{"compound": "bare Ru(0001) surface", "system": "reaction Hf(NMe2)4 → C8H23HfN4* + H* (by C-H scission; Hf(NMe2)4 = tetrakis(dimethylamido)hafnium) at a full inhibitor layer of bis(dimethylamino)dimethylsilane (bound by SiMe2(NMe2)2 → SiC6H17N2* + ½ H2; 1.9 per nm²), less one molecule per cell,, 1.57 nm² surface unit cell", "method": "r²SCAN+rVV10", "remark": "an unconfirmed saddle", "C–H distance between the reacting atoms in the transition state [Å]": 1.42, "H–Ru distance between the reacting atoms in the transition state [Å]": 1.69, "C–Ru distance between the reacting atoms in the transition state [Å]": 2.25}